Simulation summary

amorphous In-Zn mixed oxide with a molar In-to-Zn ratio of 1:5, Zn atom (with a share of the trapped electrons; neighbours O at 1.85 and 2.10 Å; nearest metal Zn at 2.42 Å; 3.02 Å from the defect) at interstitial H (charge -1; as a hydroxyl; nearest metals Zn at 2.4 Å, Zn at 2.4 Å, In at 2.6 Å, Zn at 2.7 Å and In at 2.9 Å) by LAK on r2SCAN geometries (remark: such values missed their lab check; a learned potential made the glass; it may ionize in a larger cell; metals trap two of the electrons, and in HSE06 such forms are almost never as stable as charge +1; the sign means little, as η is near 1) => ⁶⁷Zn NMR quadrupolar coupling parameter C_Q 42.5 MHz, EFG asymmetry parameter η 0.99
ordered Hf0.5Zr0.5O2 (Pc), substitutional Al impurity at the Hf site complexed with a substitutional Sc impurity at the Hf site, polar orthorhombic phase, Hf and Zr in alternate (001) planes, charge -1, spin 1/2, about C1 symmetry, nucleus: Hf with 7 O at 2.03 to 2.31 Å, 4.81 Å from the atom with the most spin by DFT-HSE06 (remark: this charge is never the stable one) => Voronoi spin population of the atom 0.001 electrons
amorphous Ga-Zn mixed oxide with a molar Ga-to-Zn ratio of 1:1, Ga atom (bonded to 4 O; 3.64 Å from the defect) at an O vacancy (charge 0; the missing O was bonded to 4 Zn; nearest metals Zn at 1.8 Å, Zn at 1.8 Å, Zn at 1.9 Å, Zn at 3.0 Å and Ga at 3.3 Å) by HSE06 on r2SCAN geometries (remark: such values missed their lab check; a learned potential made the glass) => C_Q(⁷¹Ga) 18.1 MHz
aqueous oxidation of the Si-H bond of Si-H on the dimer of a nine-atom cage cut from Si(100) and capped with H (a cluster model of silicon) by H2O2 with HF, 3 further explicit waters, etchant at 1 mol/L, its parts already together, one-step oxidation by PBE0-D3(BJ)/SMD//B3LYP-D4 (remark: this method missed its lab check) => Gibbs energy change ΔG for forming the prereaction complex from the separated reactants at 25 °C 19.8 kJ/mol, activation free energy ΔG‡ with respect to the isolated reactants for Si–H/O–O cleavage and Si–O/H–O formation with 4 H transferred at 25 °C 125.2 kJ/mol, product-complex free energy at 25 °C, referenced to the free reactants -383.8 kJ/mol
amorphous Ga-Zn mixed oxide with a molar Ga-to-Zn ratio of 5:1, O atom (bonded to 3 Ga; 3.68 Å from the defect) at an O vacancy holding two H (charge +2; as one H on metal and a hydroxyl; the missing O was bonded to 3 Ga; nearest metals Ga at 1.8 Å, Ga at 1.8 Å, Ga at 2.5 Å, Ga at 3.3 Å and Ga at 3.4 Å) by HSE06 on r2SCAN geometries (remark: such values missed their lab check; a learned potential made the glass) => ¹⁷O quadrupolar coupling constant C_Q 5.51 MHz
AlH(CH3)2* dissociation to Al(CH3)2* + H* on the Al/Ni termination of NiAl(110), Cp-precovered at 2.4 nm⁻², 1.64 nm² cell by rev-vdW-DF2 (remark: this method missed its lab check on clean surfaces' barriers; the layer rearranges into a higher form than its reference, and a lower one may exist; the search may have missed a lower arrangement of the layer) => Ea from the adsorbed reactant 0.14 eV, reverse activation barrier from the separately adsorbed products 0.22 eV
amorphous In-Ga-Zn oxide (In:Ga:Zn = 2:1:2), Zn atom (bonded to 4 O; 2.38 Å from the defect) at interstitial H (charge +1; as a hydroxyl; nearest metals Zn at 2.4 Å, In at 2.7 Å, In at 2.7 Å, In at 2.8 Å and Zn at 2.9 Å) by DFT-r2SCAN (remark: such values missed their lab check; a learned potential made the glass) => ⁶⁷Zn NMR quadrupolar coupling parameter C_Q 24.7 MHz, EFG asymmetry parameter η 0.32
F-for-O substitution in amorphous Ga-Zn oxide with 1 Ga to every 2 Zn, at an O site originally bonded to Ga at 1.89 Å, Zn at 1.96 Å, Zn at 2.01 Å, Zn at 2.02 Å by HSE06 (relaxed in HSE06) (remark: a learned potential made the glass; not checked against measurements; one site in one model) => Fermi level, counted upwards from the conduction band minimum, at which the ion takes two electrons and parts into a neutral O vacancy and a distant ion (charge +1) 0.34 eV
3C-SiC (F-43m), C on Si's site next to a vacancy of Si, 3C polytype, charge -1, Cs symmetry, atom: the defect's C, with 4 C as neighbours by DFT-r2SCAN => Einstein wavenumber ν̃_E in the stiffest direction with the remaining atoms held fixed 773 cm⁻¹, second-highest vibrational wavenumber from the single-atom partial Hessian (all other atoms frozen) 684 cm⁻¹, ν̃_E (softest axis, all other atoms fixed) 625 cm⁻¹
COOH on acac-precovered Ru(0001) (2.5 acac/nm²), 1.59 nm² cell, acac: acetylacetonate by rev-vdW-DF2 (remark: this method missed its lab check on clean surfaces; the clean surface's cell may differ in width) => adsorption energy difference from the bare surface (positive if weaker) 0.12 eV
the aqueous conversion of [ReO2(C6H6O7)(OH)(H2O)] (distorted octahedral, singlet, ligand bound by 1 alcohol O and 1 carboxyl O, protonated at carboxyl O ×2) to [ReO3(C6H7O7)] (trigonal bipyramidal, singlet, ligand bound by 1 alcohol O and 1 carboxyl O, protonated at carboxyl O ×3), balanced by liquid water; ligand, in any protonation state: citrate by PBE0-D3(BJ)/SMD//B3LYP-D4 with no outer waters (remark: not checked against measurements) => standard Gibbs energy change at 25 °C -30.3 kJ/mol
Ga2O3 in the amorphous phase, Ga atom (bonded to 5 O; 2.54 Å from the defect) at interstitial H (charge -1; as a hydroxyl; nearest metals Ga at 2.5 Å, Ga at 2.5 Å, Ga at 2.7 Å, Ga at 3.2 Å and Ga at 3.2 Å) by DFT-r2SCAN (remark: not checked against measurements; a learned potential made the glass; metals trap two of the electrons; without the cell's charged background, about 0.2 eV higher per unit of positive charge; with the core hole its sign may differ) => Ga 1s binding energy shift in the initial-state approximation, relative to the Ga mean in the pristine film 0.05 eV, change in the atom's initial-state Ga 1s binding energy on introducing the defect -0.32 eV